The reaction O-[C4H12NSi]* + MoOCl4 → O-MoCl4(O[C4H12NSi])* at a full inhibitor layer of bis(dimethylamino)dimethylsilane (bound by SiMe2(NMe2)2 + H* → SiC4H12N* + C2H7N; 2.1 per nm²), less one molecule per cell, on a-SiO₂ with an OH site density of 4.1 sites/nm² (lateral cell area 1.45 nm², under 10 Pa of gas) was studied in transition-state theory on r2SCAN+rVV10 (remark: not checked against measurements; one patch of a glass that a learned potential made; the adsorbed precursor is ionized, so this holds only at about one per cell; the product can fall back, so it assumes a further step that takes 1 s; the reference layer relaxed to a lower form; the slab has a lower form; with estimated vibrations), where its log10 of the net turnover frequency in s⁻¹ at 250 °C, neglecting competing reactions equals -15.0, its log10 of the net turnover frequency in s⁻¹ at 400 °C, neglecting competing reactions equals -13.8 and its log10 of the net turnover frequency in s⁻¹ at 550 °C, neglecting competing reactions equals -13.7.
SiMe3(NHSiMe3) adsorbed on bare W(110) (undissociated, 0.88 molecules/nm²) was studied in rev-vdW-DF2 (remark: the same calculation in r2SCAN+rVV10 missed its lab check; at best metastable, as a reacted form is lower in r2SCAN+rVV10), where its adsorption energy E_ads (negative = exothermic) equals -0.76 eV.